Simulation summary

- La4NiZn3 (space group P4/mmm): DFT-r2SCAN imaginary dielectric function ε2 (interband only) at 3 eV 9.2, imaginary dielectric function ε2 (interband only) at 5 eV 6.8
- Y3Pt4Si4 (space group Immm): DFT-r2SCAN imaginary dielectric function ε2 (interband only) at 3 eV 14, imaginary dielectric function ε2 (interband only) at 5 eV 9.5
- Y2Pt4InAl (space group P-3m1): DFT-r2SCAN imaginary dielectric function ε2 (interband only) at 3 eV 8.8, imaginary dielectric function ε2 (interband only) at 5 eV 7.5
- SrLa2Mg (space group P4mm): DFT-r2SCAN imaginary dielectric function ε2 (interband only) at 3 eV 5.9, imaginary dielectric function ε2 (interband only) at 5 eV 2.0
- Rh3IrIn4 (space group P4/mmm): DFT-r2SCAN imaginary dielectric function ε2 (interband only) at 0.5 eV 24, imaginary dielectric function ε2 (interband only) at 0.75 eV 15, imaginary dielectric function ε2 (interband only) at 1 eV 17, imaginary dielectric function ε2 (interband only) at 1.25 eV 18, imaginary dielectric function ε2 (interband only) at 1.5 eV 17, imaginary dielectric function ε2 (interband only) at 2 eV 14
- La2RuAg (space group Fm-3m): DFT-r2SCAN imaginary dielectric function ε2 (interband only) at 3 eV 18, imaginary dielectric function ε2 (interband only) at 5 eV 7.0
- Sc5Rh4Ga (space group P4/mmm): DFT-r2SCAN imaginary dielectric function ε2 (interband only) at 0.5 eV 89, imaginary dielectric function ε2 (interband only) at 0.75 eV 62, imaginary dielectric function ε2 (interband only) at 1 eV 42, imaginary dielectric function ε2 (interband only) at 1.25 eV 26, imaginary dielectric function ε2 (interband only) at 1.5 eV 21, imaginary dielectric function ε2 (interband only) at 2 eV 12
- Ti2RuIr (space group P4/mmm): DFT-r2SCAN imaginary dielectric function ε2 (interband only) at 3 eV 29, imaginary dielectric function ε2 (interband only) at 5 eV 15
- SrYZn2 (space group P4/mmm): DFT-r2SCAN imaginary dielectric function ε2 (interband only) at 0.5 eV 28, imaginary dielectric function ε2 (interband only) at 0.75 eV 31, imaginary dielectric function ε2 (interband only) at 1 eV 29, imaginary dielectric function ε2 (interband only) at 1.25 eV 22, imaginary dielectric function ε2 (interband only) at 1.5 eV 18, imaginary dielectric function ε2 (interband only) at 2 eV 14
- Nb3V8Sb (space group P3m1): DFT-r2SCAN imaginary dielectric function ε2 (interband only) at 3 eV 22, imaginary dielectric function ε2 (interband only) at 5 eV 12
- Sr2RhSn2 (space group C2/m): DFT-r2SCAN imaginary dielectric function ε2 (interband only) at 3 eV 6.8, imaginary dielectric function ε2 (interband only) at 5 eV 5.1
- Ca2LaAu2 (space group P21/m): DFT-r2SCAN imaginary dielectric function ε2 (interband only) at 0.5 eV 61, imaginary dielectric function ε2 (interband only) at 0.75 eV 35, imaginary dielectric function ε2 (interband only) at 1 eV 30, imaginary dielectric function ε2 (interband only) at 1.25 eV 28, imaginary dielectric function ε2 (interband only) at 1.5 eV 22, imaginary dielectric function ε2 (interband only) at 2 eV 11